Task: estimate the DD-r²SCANH with spin-orbit coupling result for orthorhombic strontium gallium oxide Sr₂Ga₂O₅ in Pbca.
Answer: calculated band gap 6.35 eV

Task: estimate the r²SCAN+rVV10 result for rhombohedral intermetallic Sr₂Pd₃In in R-3m.
Answer: shear modulus μ 30 GPa and tensile modulus 81 GPa

Q: What does HSE06, as a correction to r²SCAN give for a 3R-AgScO₂(11-20) slab (against: GaN)?
A: The IP_HSE06 is 5.52 eV and the EA (HSE06) is 1.98 eV.

Q: What does r²SCAN+rVV10 give for a tetragonal ordered PtSe₀.₂₅S₀.₇₅(103) slab in P-4m2 (remark: may be polar)?
A: The specific surface energy is 1.20 J/m².

Task: estimate the r²SCAN result for MgTaPt6 in Fm-3m.
Answer: mean atomic volume 15.3 Å³/atom

Task: estimate the r²SCAN result for tetragonal intermetallic MnCo₅Al₂ in I4/mmm.
Answer: max. atomic moment 3.22 μ_B, net magnetization 1.29 T, magnitude of the spin polarisation of the Fermi-level density of states 58 % and min(E_non-FM) − E_FM 12 meV per magnetic atom

Q: What does r²SCAN give for a neutral Te monovacancy in rhombohedral CuGeAsTe in R3m (Te-rich)?
A: The formation energy is 1.75 eV.

Q: What does HSE give for triclinic yttrium tungsten nitride YWN₂ in P-1?
A: The calculated direct band gap is 0.75 eV.

Task: estimate the r²SCAN result for a (100) slab of diaspore (aluminum oxide hydroxide).
Answer: specific surface energy 0.74 J/m²
In the lab, AlO(OH) (boehmite, Cmcm) shows a mean surface energy of 0.5 J/m² (surface enthalpy).

Q: What does r²SCAN+rVV10 give for Li2PbGeS4 in I-42m?
A: The shear modulus μ is 23 GPa and the tensile modulus is 59 GPa.

Q: What does r²SCAN+rVV10 give for the (201) surface of La4N3 in C2/m?
A: The E_vac − E_F is 2.46 eV.

Task: estimate the r²SCAN result for tetragonal thulium ruthenium silicide TmRu₂Si₂ in I4/mmm.
Answer: K_0 169 GPa